Q: What does PBEsol on HSE06 geometries give for As on Ga's site in wurtzite GaN (P63mc) (charge +1, spin 1/2, about C3v symmetry, nucleus: Ga with 4 N at 1.95 Å, 3.03 Å from the atom with the most spin) (remark: this charge is never the stable one; the isotropic part lacks core polarization)?
A: The A_iso(⁶⁹Ga) is -7.61 MHz and the axial hyperfine coupling constant b of ⁶⁹Ga (with A∥ = a + 2b) is 0.62 MHz.